Simulation summary

With hybrid DFT (HSE06), we obtain for a Zn vacancy with added 2 H near the interface of amorphous HfO2 on amorphous InGaZn4O7 (2.2 Å into the amorphous InGaZn4O7 from interface 1) (remark: one site in one model; includes a wider rearrangement of the stack; not checked against measurements) a binding energy (positive if bound) relative to 2 separate atoms of interstitial H 5.8 Å into the amorphous InGaZn₄O₇, Fermi level at the CBM of amorphous InGaZn₄O₇ of 1.63 eV.